Simulation summary

compound  case  theory  remark  C_Q (e²qQ/h) of ¹⁷O [MHz]
a-InGaZnO<sub>4</sub> at a low density of 4.75 g/cm³  O atom (bonded to 1 In and 3 Zn; 2.75 Å from the defect) at an O vacancy holding two H (charge 0; as two H on metals; the missing O was bonded to 1 Ga and 2 Zn; nearest metals Ga at 1.8 Å, Zn at 2.0 Å, Zn at 2.8 Å, In at 2.9 Å and Ga at 3.7 Å)  HSE06 on r²SCAN geometries  such values missed their lab check; a learned potential made the glass  -2.19